Ca<sub>2</sub>Y<sub>2</sub>HfCO<sub>2</sub>N<sub>2</sub> (space group R3m) by DFT (r2SCAN) -> magnetization M 0.00 Bohr magnetons per atom
Ba2LaYSnOS2 (space group P4/nmm) by r²SCAN+rVV10 -> magnetization M 0.00 Bohr magnetons per atom
Na<sub>5</sub>WSbSe<sub>8</sub> (space group Fdd2) by r²SCAN+rVV10 -> magnetization M 0.00 Bohr magnetons per atom
Li7Ba6Cu3MgGe4Si2S24 (space group P1) by DFT (r2SCAN) -> magnetization M 0.00 Bohr magnetons per atom
Zr<sub>4</sub>N<sub>5</sub>Te (space group P-3m1) by DFT-PBEsol -> magnetization M 0.00 Bohr magnetons per atom
Ca<sub>23</sub>HfW<sub>7</sub>PoO<sub>48</sub> (space group P-1) by r²SCANh -> magnetization M 0.00 Bohr magnetons per atom
Li<sub>2</sub>Nb<sub>3</sub>O<sub>6</sub>H (space group P-6m2) by DFT (r2SCAN) -> magnetization M 0.00 Bohr magnetons per atom
Sc<sub>9</sub>Hf<sub>4</sub>Al<sub>7</sub>C<sub>16</sub> (space group R3m) by DFT (r2SCAN) -> magnetization M 0.00 Bohr magnetons per atom
TaFeAl (space group Cmcm) by DFT (r2SCAN) -> magnetization M 0.00 Bohr magnetons per atom
half-Heusler TaRuSb by r²SCAN+rVV10 -> magnetization M 0.00 Bohr magnetons per atom
Ti<sub>4</sub>Cd<sub>2</sub>C<sub>3</sub> (space group P-3m1) by DFT (r2SCAN) -> magnetization M 0.00 Bohr magnetons per atom
Y<sub>3</sub>Pd (space group Pnma) by DFT (r2SCAN) -> magnetization M 0.18 Bohr magnetons per atom
TlPb<sub>7</sub> (space group Fm-3m) by DFT (r2SCAN) -> magnetization M 0.00 Bohr magnetons per atom
CuGa<sub>2</sub>Si<sub>4</sub>O<sub>12</sub> (space group P2<sub>1</sub>) by r²SCAN+U+rVV10 (remark: the magnetic order is undecided) -> magnetization M 0.05 Bohr magnetons per atom
ZnMoTeO<sub>6</sub> (space group P2<sub>1</sub>2<sub>1</sub>2) by hybrid DFT (HSE06) -> magnetization M 0.00 Bohr magnetons per atom
BaLu<sub>2</sub>S<sub>4</sub> (space group Pnma) by r²SCAN+rVV10 -> magnetization M 0.00 Bohr magnetons per atom